Computed values

According to r²SCAN, 2H delafossite AlAgO₂ ((0001) biaxial strain, ε_∥ = +1.5%, ε_⊥ = 0) has an effective mass of electrons of 0.52 m₀.
According to PBE, Cu₅Pt in P2/m (fixed PtNi₅ cell) has a near-Fermi-level density of states (DOS, window half-width ≈ 0.2 eV) of 0.330 states/eV per atom.
According to EAM (force field), CuCo in P6₃/mmc has a C44 of 59.61 GPa, a Hill-averaged Poisson ratio of 0.309, a v_L (polycrystal) of 5.162 km/s, a transverse acoustic velocity v_T in polycrystalline form of 2.712 km/s and a θ_D from elastic constants of 401.2 K.
According to PBE+U, Al₂GdHo₂ in Pnnm has a cell volume per atom of 25.9 A^3/atom.